Crystal & Space group & System & Method & Remark & Magnetic moment [μ_B/atom] \\
\hline
RhCo2NiAl4 & R-3m & (10-10) surface, 5.9 Å film & PBEsol & - & 0.00 \\
tetragonal Co$_{3}$ScTi$_{2}$ & P4/mmm, #123 & - & rVV10 & - & 0.33 \\
Fe$_{2}$Ni$_{5}$Pt$_{2}$ & - & (100)-oriented film, roughly 12 angstroms thick, using the ordered phase's crystallographic axes & HSE06 & - & 1.27 \\
B1 NpSb(001) surface & - & 12.2-Å-thick slab & PBEsol+D3(BJ)-ATM & - & 1.99 \\
trigonal Co$_{2}$Fe$_{3}$Pt & P$\bar{3}$m1, #164 & - & PBEsol & - & 2.05 \\
Ru2IrCo4 & R3m & - & optPBE-vdW & - & 0.80 \\
Ir4Co & R-3m & (0001) surface, 10.8 Å film & PBEsol+SOC & - & 0.32 \\
tetragonal Ge$_{2}$LaMnTi(100) surface & I$\bar{4}$m2, #119 & 8.1-Å-thick slab & r2SCAN & doubtful & 0.37 \\
monoclinic AlFe$_{6}$Ga$_{2}$ & C2/m, #12 & - & r2SCAN & - & 1.69 \\
triclinic Cu$_{3}$Nb$_{2}$O$_{8}$(001) surface & P$\bar{1}$, #2 & 17.3-Å-thick slab & r2SCAN & not the ground state & 0.23 \\
tetragonal FeMoNiRh & I$\bar{4}$m2, #119 & - & SCAN+rVV10 & - & 0.64 \\
tetragonal Al$_{3}$Mn$_{2}$Ni(110) surface & P4/mmm, #123 & 7.8-Å-thick slab & PBEsol & - & 0.80 \\